| Formula | Symmetry | System | Functional | Remark | Result |
|---|---|---|---|---|---|
| Ti2CoRh | P4/mmm | (102) surface | r2SCAN | - | E_surf 2.04 J/m2 |
| luzonite-type In3GaAs4 | P-43m | Si on As's site | a hydrogen-like model (on r2SCAN+rVV10's band mass) | a hydrogen-like estimate | energy of the defect's acceptor level (E_VBM = 0) 0.03 eV; min(ET − EV, EC − ET) for the deepest defect level 0.03 eV |
| Cs3Hg2MnCl9 | R-3m | - | r2SCAN+rVV10 | - | site magnetic moment (max.) 4.45 μ_B; μ_0M_s 0.00 T; energy gain of the FM state over the most stable alternative spin configuration -1 meV per magnetic atom |
| SrMg6Al2(113) | P4/mmm | - | r2SCAN+rVV10 | - | E_surf 0.87 J/m2 |
| Bi3Ta12WO36 | P1 | - | r2SCAN | - | density 8.83 g/cc; ΔE vs. competing phases 84 meV atom⁻¹; cohesive energy 6.83 eV per atom |
| LaPdSb2 | P4/nmm | V_La^0, lanthanum chemical potential at its upper limit | r2SCAN+rVV10 | - | ΔEf 4.62 eV |
| ordered BeSiSb0.0625As0.9375P | P1 | - | r2SCANh | - | calculated electronic band gap 1.75 eV |
| BiAl(BO3)2 | R-3 | V_O^0 | r2SCAN with the RPA's correction | - | V_O formation energy (RPA-corrected) 6.10 eV |
| Sc8As3Se4 | C2/m | - | r2SCAN | - | density 4.71 g/cc; ΔE vs. competing phases 48 meV atom⁻¹; cohesive energy 5.00 eV per atom; DOS(EF) 0.46 per eV per atom |
| ScPt8 | I4/mmm | - | r2SCAN+rVV10 | - | magnetization M 0.00 μB/atom |
| Bi3InSe6 | R3m | - | r2SCAN+rVV10 | - | magnetization M 0.00 μB/atom |
| KCuSe | P63/mmc | (11-20) surface | r2SCAN | - | E_surf 0.39 J/m2 |
| Bi2InTe4(0001) | R-3m | - | r2SCAN+rVV10 | - | work function 4.77 eV |
| orthorhombic MgGeN2 | Pna21 | - | a fit to the RPA's screening (on r2SCAN's bands) | - | screening wave vector 1.36 Å⁻¹ |
| Hf5Zr2N2 | C2/m | He_i | r2SCAN | - | He binding energy (one added atom) -2.36 eV; ΔV on adding one He atom 6.5 Å³; ΔM_tot of the cell on adding one He atom 0.00 μ_B |
| Cd2Ta2O7 | C2/m | - | r2SCAN | - | compression modulus 101 GPa |